r²SCAN predicts that CaAuSi (calcium gold silicide) in P-6m2 has a cell volume per atom of 21 Å^3/atom.

r2SCAN+D3(BJ) gives Mo1 S3 Se3 W2 in Cm a cell volume per atom of 19 Å^3/atom.

GGA-PBEsol gives ZnHg3Se4 (zinc mercury selenide) in Amm2 a cell volume per atom of 27 Å^3/atom.

DFT-LDA predicts that intermetallic IrPt3 in Pmmm has a cell volume per atom of 15 Å^3/atom.